Simulation summary

Q: What does PET-OMat-S+D3(BJ) (machine-learned potential) give for orthorhombic SnSiO4 in Cmmm (at 5 GPa)?
A: The lattice thermal conductivity at room temperature, averaged over x, y and z is 32.43 W/mK and the κl,avg (300 K, no isotope scattering) is 33.84 W/mK.

Q: What does r²SCAN give for cubic SbRh3 in Pm-3m (on the lattice of VRh3)?
A: The N(E) within ~0.2 eV of EF is 0.418 states/eV per atom, the avg. Fermi velocity vF is 4.269 10⁵ m/s, the intraband plasma frequency ωp (isotropic average) is 4.122 eV and the orientationally averaged ρλ figure of merit is 14.81 10⁻¹⁶ Ω m².